* corundum (Al₂O₃), Cl_O-Zn_Al, charge +1, spin 1/2, about C1 symmetry, nucleus: Cl with 3 Al at 2.14 to 2.25 Å and 1 Zn at 2.41 Å, part of the defect, 2.7 Å from the atom with the most spin: DD-PBE0 on HSE06 geometries (remark: the sign means little, as η is near 1) ³⁵Cl quadrupole coupling constant 12.8 MHz
* SiH₃N(CH₃)₂* → SiH₂N(CH₃)₂* + H* step on Si-terminated CoSi₂(111) at a PF₃ precoverage of 1.8 nm⁻², lateral cell area: 1.12 nm²: optB88-vdW//rev-vdW-DF2 (remark: the same calculation in rev-vdW-DF2 missed its lab check on clean surfaces' barriers; any barrier to entering the layer is left out) transition-state energy relative to the gas-phase reactant -0.41 eV